{"formula": "InCr(BO3)2", "sg": "R-3", "xc": "r2SCAN+U", "electrons per atom (filled shells, In 5s)": 0.5, "band centre from the valence band top (filled shells, In 5s) [eV]": -6.13, "electrons per atom (filled shells, In 5p)": 0.7, "band centre from the valence band top (filled shells, In 5p) [eV]": -4.61, "electrons per atom (filled shells, Cr 3d)": 4.0, "band centre from the valence band top (filled shells, Cr 3d) [eV]": -2.03}
{"formula": "C4N4S3", "sg": "No. 60", "xc": "r2SCAN+rVV10", "electrons per atom (filled shells, C 2p)": 2.6, "band centre from the valence band top (filled shells, C 2p) [eV]": -5.18, "electrons per atom (filled shells, N 2p)": 3.6, "band centre from the valence band top (filled shells, N 2p) [eV]": -3.34, "electrons per atom (filled shells, S 3p)": 3.2, "band centre from the valence band top (filled shells, S 3p) [eV]": -4.04}
{"formula": "SrNi4In6", "sg": "No. 121", "xc": "r2SCAN meta-GGA", "electrons per atom (filled shells, Ni 3d)": 8.9, "band centre from the Fermi level (filled shells, Ni 3d) [eV]": -1.65, "electrons per atom (filled shells, In 5s)": 1.3, "band centre from the Fermi level (filled shells, In 5s) [eV]": -5.34, "electrons per atom (filled shells, In 5p)": 2.2, "band centre from the Fermi level (filled shells, In 5p) [eV]": -2.84}
{"formula": "Ag3TeS3", "sg": "No. 11", "xc": "r2SCAN meta-GGA", "electrons per atom (filled shells, Ag 4d)": 9.8, "band centre from the Fermi level (filled shells, Ag 4d) [eV]": -4.02, "electrons per atom (filled shells, Te 5s)": 1.9, "band centre from the Fermi level (filled shells, Te 5s) [eV]": -11.45, "electrons per atom (filled shells, Te 5p)": 3.7, "band centre from the Fermi level (filled shells, Te 5p) [eV]": -3.48}